DFT results

- sinoite (Si₂N₂O), V_O-V_Si complex: PBE0 ε(0/−) − Ev 2.70 eV, ε(−/2−) − Ev 3.51 eV
- SrAl₂S₄ in Fddd, point defect V_S, 32h site at (0.0, 0.25, 0.67): r2SCAN with HSE06 band edges (remark: further charges may be stable) ε(2+/0) − Ev 2.19 eV, Ec − ε(2+/0) 2.63 eV, ε(0/−) − Ev 4.20 eV, Ec − ε(0/−) 0.61 eV, ε(−/2−) − Ev 4.54 eV, Ec − ε(−/2−) 0.28 eV
- ordered Mg₀.₂Cd₀.₈S in R3m, point defect In_Cd, 3a (0, 0, 0.8): r2SCAN+rVV10 with HSE06 band edges ε(+/0) − Ev 2.35 eV, Ec − ε(+/0) 0.04 eV
- ordered CdTe₀.₂₅Se₀.₂₅S₀.₅ in I4̄2m, point defect In_Cd: r2SCAN+rVV10 with HSE06 band edges ε(+/0) − Ev 1.57 eV, Ec − ε(+/0) 0.02 eV
- α-quartz SiO₂ in P3₂21, F_O-F_O complex: PBE0 ε(2+/0) − Ev 3.77 eV, ε(0/2−) − Ev 7.50 eV
- Ta₃SBr₇ in Cm, point defect Se_Br, 4b (0.18, 0.25, 0.27): hybrid DFT (HSE06) ε(0/−) − Ev 0.96 eV, Ec − ε(0/−) 0.62 eV
- Mg₃TeSe₂ in Cc, point defect Hᵢ: r2SCAN+rVV10 with HSE06 band edges ε(+/−) − Ev 1.47 eV, Ec − ε(+/−) 1.77 eV
- RbAuSe in Cmcm, point defect V_Rb: r2SCAN+rVV10 with HSE06 band edges (remark: further charges may be stable) ε(0/−) − Ev 0.40 eV, Ec − ε(0/−) 2.26 eV
- cubic ZnIn2S4 in Fd-3m, S on Zn's site: hybrid DFT (HSE06) ε(+/0) − Ev 0.91 eV, Ec − ε(+/0) 1.45 eV, ε(0/−) − Ev 1.59 eV, Ec − ε(0/−) 0.77 eV, ε(−/2−) − Ev 1.95 eV, Ec − ε(−/2−) 0.41 eV
- wurtz-stannite Cu₂HgSiSe₄, point defect Hg_Cu: r2SCAN with HSE06 band edges ε(+/0) − Ev 1.04 eV, Ec − ε(+/0) 0.01 eV
- OsSbSe in P2₁/c, point defect V_Os: r2SCAN with HSE06 band edges (remark: further charges may be stable) ε(0/−) − Ev 0.88 eV, Ec − ε(0/−) 0.91 eV, ε(−/2−) − Ev 0.99 eV, Ec − ε(−/2−) 0.80 eV, ε(2−/3−) − Ev 1.43 eV, Ec − ε(2−/3−) 0.36 eV
- baddeleyite-type HfO₂, S_O-Liᵢ complex: PBE0 (remark: a level of S_O–Li_i may be missing) ε(3+/+) − Ev 2.24 eV